At the HSE06 level, Ni16Ti7MoO32 [P-43m] shows a density of 5.37 g/cm³ and an energy above competing phases of 13 meV/atom.